Computed values

Cd₃SbBrCl₂ (Pm, #6)
functional: PBEsol+D3(BJ)
remark: doubtful: it includes the strain energy of another functional's geometry
mixing energy relative to Cd₃SbBr₃ and Cd₃SbCl₃ in the Pm structure: -3.863 meV/atom